Simulation summary

splitting of surface-bound Si2H6 into 2 surface-bound SiH3 fragments on rhodium(211) with a pre-existing chlorine coverage of 5.6 atoms per nm², surface cell area 1.07 nm² by r²SCAN+rVV10//rev-vdW-DF2 (remark: the same calculation in rev-vdW-DF2 missed its lab check on clean surfaces' barriers; an adsorbed state may be short-lived; only a state on top of the layer, and a chemisorbed one may have been missed; it may split as it lands; the path may rise further; only an estimate, as no saddle converged; the slab's lower magnetic state isn't used; the top lies below the separated reactants or products) → activation barrier from the adsorbed reactant -0.15 eV
the reaction HCOOH* → HCO* + OH* on Ru(0001) precovered with 1.3 cod per nm², 1.59 nm² cell, cod: 1,5-cyclooctadiene by RPBE//rev-vdW-DF2 → activation barrier from the adsorbed reactant 0.47 eV, reverse activation barrier from the separately adsorbed products 0.55 eV
dissociation of adsorbed CO2 into adsorbed CO and O on Ir(100) by r²SCAN+rVV10//rev-vdW-DF2 (remark: the same calculation in rev-vdW-DF2 missed its lab check) → activation barrier from the adsorbed reactant 0.20 eV, energy of the transition state relative to the gas-phase reactant -0.39 eV